Simulation summary

[r2SCAN+rVV10 on rev-vdW-DF2 geometries] adsorbate-free Co(0001) surface, ordered monolayer of the phosphonic acid C4H11O3P (R-PO(OH)2 → RPO3H* + ½ H2, R = butyl), 1-molecule cell, 4.76 molecules/nm² (remark: this kind of calculation missed its lab check; such changes were mostly too negative): work-function modification Δϕ due to the coating = -1.76 eV
[r2SCAN+rVV10] Br-covered Al(111) at a coverage of 4.8 Br atoms/nm², starting from the clean surface, 0.83 nm² supercell (remark: a rebuilt layer, which a real surface needn't reach; from a provisional projection): average Br–Al ICOHP of added Br bonded to 2 Al = -3.73 eV, mean BO(Br–Al) by ICOBI, added Br bonded to 2 Al = 0.53